When trigonal K2HgF6 (space group No. 164) is calculated with DFT (r2SCAN), the E_f is -2.00 eV atom⁻¹.
We ran DFT (r2SCAN) on hexagonal Hf3Zr3FeSn2 (space group No. 189) and found that its mass per unit volume is 9.60 g/cm³.
We ran DFT (r2SCAN) on tetragonal La4O4BrCl3 (space group No. 99) and found that its per-atom electron population of the occupied Br(4p) states is 5.4, its mean energy of the filled bromine 4p states measured from the valence band edge is -1.40 eV, its per-atom electron population of the occupied Cl(3p) states is 5.5 and its mean energy of the filled chlorine 3p states measured from the valence band edge is -1.81 eV.
When tetragonal Ca2GaBi4 (space group No. 139) is calculated with r²SCAN+rVV10, the density of electronic states at εF is 0.34 per eV per atom.